SnMg2SiN4 (I-4, tetragonal), Al_Si defect, -1.5% biaxial strain in the (001) plane, 1/4 doping; DFT-HSE06; theoretical maximum bandgap in the neighbourhood of the Fermi energy 2.956 eV; theoretical energy of the lowest unoccupied state relative to the highest occupied state 0.000 eV; net spin magnetization integrated over the cell 1 μ_B; highest spin moment of any atom 0.164 μ_B
Al2SnO5 (Cmcm), Sb substituting for Sn, 1 in 6; DFT-PBEsol (remark: doubtful: the moment doesn't fit the electron count, so bands are partly filled on this k-mesh); theoretical maximum bandgap in the neighbourhood of the Fermi energy 2.455 eV; theoretical energy of the lowest unoccupied state relative to the highest occupied state 0.000 eV
Ga6Se5S, Bi substituting for Se (site 4 of 5) in a sheet, 1 in 15; PBEsol+D3(BJ); theoretical maximum bandgap in the neighbourhood of the Fermi energy 1.718 eV; theoretical energy of the lowest unoccupied state relative to the highest occupied state 0.000 eV
Mg3BN3 (P4/mmm), Pt substituting for B, 1 in 8; r²SCAN+rVV10; theoretical maximum bandgap in the neighbourhood of the Fermi energy 1.082 eV; theoretical energy of the lowest unoccupied state relative to the highest occupied state 0.000 eV
Cd2Mg2S3Se (Cm, monoclinic), Mg_i (q = 0) defect, 32-atom supercell; DFT-HSE06 (remark: doubtful); theoretical maximum bandgap in the neighbourhood of the Fermi energy 1.189 eV
Al2GaIn2N5 (I-4m2, tetragonal), Ga_Al (q = 0) defect, 50-atom supercell; DD-RSH-CAM; theoretical maximum bandgap in the neighbourhood of the Fermi energy 2.385 eV; theoretical energy of the lowest unoccupied state relative to the highest occupied state 2.385 eV
K3ScCl6 (R-3); GW (G0W0@r²SCAN); theoretical maximum bandgap in the neighbourhood of the Fermi energy 8.019 eV; theoretical energy of the lowest unoccupied state relative to the highest occupied state 8.019 eV
corundum-type gallium oxide; DD-RSH-CAM; theoretical maximum bandgap in the neighbourhood of the Fermi energy 6.099 eV; theoretical energy of the lowest unoccupied state relative to the highest occupied state 6.099 eV; vs observed: band gap 5.1 eV (α, corundum)